Simulation summary

TiAs₂O₇ [C2/c]; DD-r2SCANH with spin-orbit coupling; theoretical bandgap energy: 5.66 eV
ScRhZn [I4mm]; r2SCAN; volumetric mass density: 7.41 g/cm3; decomposition energy ΔE_d (compound minus competing phases): 110 meV/atom; cohesive energy (E_coh): 4.34 eV atom⁻¹; DOS at E_F: 0.42 per eV per atom
NaCa2Si3O8(OH) [P-1]; r2SCAN; theoretical dE_g/d ln V: -5.16 eV; bandgap shift per unit pressure: 56.7 meV per GPa; theoretical dE_g^dir/d ln V: -5.09 eV
Ba₆Sc₂Al₄O₁₅ [Cc]; r2SCAN; electronic part of the relative permittivity (ε_el): 3.73; minimum optical phonon frequency at q = 0: 40 cm^-1; highest phonon frequency at Γ with the non-analytical term correction: 829 cm^-1